Computed values

MgO (Fm-3m), Au on Mg's site, charge +1, spin 1, about Oh symmetry, nucleus: Au with 6 O at 2.17 Å, part of the defect and with the most spin | hybrid DFT (HSE06) (remark: transition-metal guests' couplings missed their lab check; the orbital term is left out, and may be large) | isotropic hyperfine parameter a for ¹⁹⁷Au -157 MHz | b(¹⁹⁷Au) (A_∥ = A_iso + 2b) 0.00 MHz